Simulation summary

crystal	case	theory	remark	total-energy difference E_tot − E_tot(polar) [meV per 10-atom cell]
a CuInP2S6-type monolayer of CuInP2Se6	at -2% biaxial strain, in a form with no polar shift, on the polar form's lattice	DFT-PBEsol	not checked against measurements	4.89